First-principles data

| formula | symmetry | system | functional | remark | result |
|---|---|---|---|---|---|
| Bi1 O6 Sb1 Sn1 | #149 | point defect Ni_Sn, in the growth that favours it most | r2SCAN with HSE06 band edges | further charges may be stable | E_f(q = 0, EF = E_VBM) 1.03 eV; E_f(q = -1, EF = E_VBM) 2.25 eV; E_f(q = -2, EF = E_VBM) 3.63 eV; E_f(q = -4, EF = E_VBM) 10.60 eV |
| Mg2CdS3 | Fdd2 | Cd on Mg's site, site 8a at 0 0 0.5 | r2SCAN with HSE06 band edges | - | N_unpaired (q = +1) 1; N_unpaired (q = 0) 0.00 |
| Heusler SmAu₂In (110) surface | - | top layer SmAu₂In, then SmAu₂In | r²SCAN | - | work function φ 3.75 eV |
| MnSe2O5 | C2/c | (11-1) surface, ending in O over Se | r2SCAN+U | - | E_surf 0.21 J/m^2 |